First-principles data

[PBEsol] AgAuSn8 in C222 (remark: doubtful: it includes the strain energy of another functional's geometry): formation energy = -0.07 eV/atom
[LDA] Ge2SbAlTe5 in P3m1: formation energy = -0.17 eV/atom
[WC] Fe4MnNi2 in R-3m (remark: doubtful: it includes the strain energy of another functional's geometry): formation energy = 0.12 eV/atom
[LAK] Au2In in P63/mmc (remark: doubtful: it includes the strain energy of another functional's geometry): formation energy = -0.09 eV/atom
[revTPSS] NaMgBi in P4/nmm: formation energy = -0.42 eV/atom
[MACE-MPA-0 (machine-learned potential)] MnFe6Pt in P4/mmm: formation energy = 0.01 eV/atom
[PBE] N-melilite La2Si3N4O3: formation energy = -2.06 eV/atom
[PBE] NiCo2Se4 in Fd-3m (remark: doubtful: it includes the strain energy of another functional's geometry): formation energy = -0.33 eV/atom
[PET-MAD-S 1.6 (machine-learned potential)] CdSiP2 in R3m (remark: doubtful: it includes the strain energy of another functional's geometry): formation energy = -0.06 eV/atom; vs experimental value: CdSiP2 (I-42d): formation enthalpy -108.8 kJ/mol
[MACE-MPA-0 (machine-learned potential)] MnZnSe2 in P-6m2: formation energy = -0.45 eV/atom
[PBE] TiO2-II in Pbcn: formation energy = -3.04 eV/atom; vs experimental value: TiO2 (tetragonal (γ)): formation enthalpy -944 kJ/mol (298 K)
[rVV10] B2NSb in C2/m: formation energy = 0.14 eV/atom
[r²SCAN] ZrTi3S8 in P-4m2: formation energy = -1.42 eV/atom
[PBE] Pb2CGe in R3m: formation energy = 0.99 eV/atom
[PET-OMat-S+D3(BJ) (machine-learned potential)] Si6GeSn5 in P3m1: formation energy = 0.14 eV/atom
[PBEsol] TiCoAg2Al2 in Amm2 (remark: doubtful: it includes the strain energy of another functional's geometry): formation energy = -0.13 eV/atom
[PBEsol] Zn2PI in P3m1: formation energy = -0.32 eV/atom
[r2SCAN+SOC] Sc2Ge2Te5 in P-3m1 (remark: doubtful: it includes the strain energy of another functional's geometry): formation energy = -0.74 eV/atom
[PBEsol] PdIrCo4Pt2 in P2/m: formation energy = 0.04 eV/atom
[PBEsol] BaSr2Ti3O9 in Cmmm: formation energy = -3.26 eV/atom
[PBEsol] HgCd5Te6 in Cm: formation energy = -0.34 eV/atom
[optB88-vdW] TaNbS5 in Amm2: formation energy = -0.84 eV/atom
[PBE] MgZnTe2 in R3m: formation energy = -0.65 eV/atom
[PBE] Dy3CoAlS7 in P63: formation energy = -1.85 eV/atom